First-principles data

clean W(110) surface, WCl5 adsorbed on a full inhibitor layer of acetic acid (bound by AcOH → C2H3O2* + ½ H2; 7.4 per nm²), less one molecule per cell,, 1.48 nm² cell, gas at 10 Pa by transition-state theory on rev-vdW-DF2//r²SCAN+rVV10 (remark: not checked against measurements; each molecule is taken to wait as the bound ion; the adsorbed precursor is ionized, so this holds only at about one per cell; with estimated vibrations) -> log10 of the equilibrium site occupancy (fraction of sites) by the intact molecule at 400 °C, neglecting reactions -4.7
amorphous HfO2 with 6.7 OH/nm², HfI4 adsorbed on a full inhibitor layer of acetylacetone (enol) (bound by Hacac + OH* → C5H7O2* + H2O; 3.3 per nm²), 1.19 nm² cell, gas at 10 Pa by transition-state theory on ωB97M-V//r²SCAN+rVV10 (remark: not checked against measurements; one patch of a glass that a learned potential made; the adsorbed precursor has a lower state, perhaps behind a barrier; with estimated vibrations) -> log10 of the equilibrium site occupancy (fraction of sites) by the intact molecule at 250 °C, neglecting reactions -8.5
methylated amorphous SiO2 as a model for SiOCH, with 2.8 Si–CH3 nm⁻² and 1.4 OH nm⁻², bis(cyclopentadienyl)cobalt adsorbed, 1.45 nm² cell, gas at 10 Pa by transition-state theory on HSE06-D3(BJ)//r²SCAN+rVV10 (remark: not checked against measurements; one patch of a glass that a learned potential made; the slab may have a lower form) -> log10 of the equilibrium site occupancy (fraction of sites) by the intact molecule at 250 °C, neglecting reactions -6.9
amorphous TiO2 with 4.1 OH per nm², TiCl4 adsorbed on a full inhibitor layer of bis(dimethylamino)dimethylsilane (bound by SiMe2(NMe2)2 + H* → SiC4H12N* + C2H7N; 2.0 per nm²), 1.46 nm² cell, gas at 10 Pa by transition-state theory on HSE06-D3(BJ)//r²SCAN+rVV10 (remark: not checked against measurements; one patch of a glass that a learned potential made; with estimated vibrations) -> log10 of the equilibrium site occupancy (fraction of sites) by the intact molecule at 250 °C, neglecting reactions -5.7